DFT results

## CsAu (Pm-3m), -3.6% uniaxial strain along [001]
HSE06@PBE results
theoretical minimum direct energy gap: 1.447 eV

## rock-salt barium monoselenide
B3PW91 results
theoretical minimum direct energy gap: 3.502 eV
expt.: smallest direct gap 3.66 eV (NaCl structure, 2 K, at X)